ωB97X-D3(BJ) predicts that gaseous AlF3(OMe2) (name: (dimethyl ether)trifluoroaluminium) has a Hirshfeld atomic charge of Al of 0.59 e, a Hirshfeld charge per F atom of -0.32 e and a Hirshfeld charge on the dimethyl ether ligand of 0.36 e. ωB97X-D3(BJ) predicts that gaseous AlHBr2 (name: dibromohydridoaluminium) has a Hirshfeld atomic charge of Al of 0.47 e, a Hirshfeld atomic charge of H of -0.13 e and a Hirshfeld charge per Br atom of -0.17 e. ωB97X-D3(BJ) predicts that gaseous AlH(SiMe3)⁺ (singlet, cation of: hydrido(trimethylsilyl)aluminium) has a Hirshfeld atomic charge of Al of 0.77 e, a Hirshfeld charge on the terminal H atom bonded to the central Al of -0.10 e and a Hirshfeld charge on the trimethylsilyl ligand of 0.33 e. ωB97X-D3(BJ) gives gaseous AlBrI⁺ (singlet, cation of: bromoiodoaluminium) a Hirshfeld atomic charge of Al of 0.75 e, a Hirshfeld atomic charge of Br of 0.07 e and a Hirshfeld atomic charge of I of 0.19 e. ωB97X-D3(BJ) gives gaseous AlH3(PH3)⁺ (doublet, cation of: trihydrido(phosphine)aluminium) a Hirshfeld atomic charge of Al of 0.54 e, a lowest Hirshfeld charge q(H) of any H atom bonded only to the central Al of -0.09 e, a maximum partial charge (Hirshfeld) of any monatomic H ligand on the central Al of 0.01 e, a phosphine ligand charge (Hirshfeld) of 0.53 e, a Hirshfeld spin on Al of 0.39 and a lowest integrated spin density of one terminal H on the central Al (Hirshfeld partitioning) of 0.00. ωB97X-D3(BJ) predicts that gaseous AlBr3(SMe2)⁺ (doublet, cation of: tribromo(dimethyl sulfide)aluminium) has a Hirshfeld atomic charge of Al of 0.37 e, a lowest Hirshfeld partial charge on any Br atom of -0.09 e, a most positive Hirshfeld charge on a single Br atom of 0.09 e, a Hirshfeld charge on the dimethyl sulfide ligand of 0.52 e, a Hirshfeld spin on Al of 0.01 and a lowest spin population on an individual bromine atom from Hirshfeld analysis of 0.00. ωB97X-D3(BJ) gives gaseous AlHF2⁻ (doublet, anion of: difluorohydridoaluminium) a Hirshfeld atomic charge of Al of 0.03 e, a Hirshfeld atomic charge of H of -0.24 e, a Hirshfeld charge per F atom of -0.40 e, a Hirshfeld spin on Al of 0.83, a Hirshfeld spin on H of 0.08 and a Hirshfeld spin population on each F atom of 0.04. ωB97X-D3(BJ) gives gaseous AlMe(NiPr2)⁺ (singlet, cation of: (diisopropylamido)(methyl)aluminium) a Hirshfeld atomic charge of Al of 0.73 e, a sum of Hirshfeld atomic charges over the CH3 ligand of -0.01 e and a Hirshfeld charge on the diisopropylamido ligand of 0.28 e. ωB97X-D3(BJ) gives gaseous AlH(NHtBu) (name: (tert-butylamido)hydridoaluminium) a Hirshfeld atomic charge of Al of 0.32 e, a Hirshfeld charge on the terminal H atom bonded to the central Al of -0.16 e, a Hirshfeld charge on the tert-butylamido ligand of -0.16 e, a Hirshfeld spin on Al of 0.80, an unpaired spin population on the terminal H of the central Al from Hirshfeld analysis of 0.11 and a Hirshfeld spin population on the tert-butylamido ligand of 0.09. ωB97X-D3(BJ) predicts that gaseous AlF2I⁺ (doublet, cation of: difluoroiodoaluminium) has a Hirshfeld atomic charge of Al of 0.88 e, a Hirshfeld charge per F atom of -0.24 e, a Hirshfeld atomic charge of I of 0.59 e, a Hirshfeld spin on Al of 0.03, a Hirshfeld spin population on each F atom of 0.01 and a Hirshfeld spin on I of 0.96. ωB97X-D3(BJ) gives gaseous AlH(OtBu)⁻ (singlet, anion of: (tert-butoxo)hydridoaluminium) a Hirshfeld atomic charge of Al of -0.25 e, a Hirshfeld charge on the terminal H atom bonded to the central Al of -0.27 e and a Hirshfeld charge of the tert-butoxy group of -0.49 e. ωB97X-D3(BJ) predicts that gaseous AlH(PH3)⁻ (doublet, anion of: hydrido(phosphine)aluminium) has a Hirshfeld atomic charge of Al of -0.60 e, a Hirshfeld charge on the terminal H atom bonded to the central Al of -0.26 e, a phosphine ligand charge (Hirshfeld) of -0.14 e, a Hirshfeld spin on Al of 0.66, an unpaired spin population on the terminal H of the central Al from Hirshfeld analysis of 0.03 and a net spin on coordinated PH₃ by Hirshfeld partitioning of 0.31. ωB97X-D3(BJ) predicts that gaseous AlMe(O2CH)⁺ (singlet, cation of: (formato)(methyl)aluminium) has a Hirshfeld atomic charge of Al of 0.94 e, a sum of Hirshfeld atomic charges over the CH3 ligand of 0.03 e and a Hirshfeld charge on the formato ligand of 0.04 e. ωB97X-D3(BJ) predicts that gaseous AlH(NCO)⁻ (singlet, anion of: hydrido(isocyanato)aluminium) has a Hirshfeld atomic charge of Al of -0.18 e, a Hirshfeld atomic charge of H of -0.27 e and a Hirshfeld charge on the isocyanato ligand of -0.56 e. ωB97X-D3(BJ) predicts that gaseous Al(EtCp) (name: (ethylcyclopentadienyl)aluminium) has a Hirshfeld atomic charge of Al of 0.07 e and a sum of Hirshfeld atomic charges over the ethylcyclopentadienyl ligand of -0.07 e. ωB97X-D3(BJ) predicts that gaseous AlCl(AsH3)⁺ (doublet, cation of: (arsine)chloroaluminium) has a Hirshfeld atomic charge of Al of 0.58 e, a Hirshfeld atomic charge of Cl of -0.11 e, a Hirshfeld charge on the arsine ligand of 0.53 e, a Hirshfeld spin on Al of 0.76, a Hirshfeld spin on Cl of 0.09 and a Hirshfeld spin population on the arsine ligand of 0.15.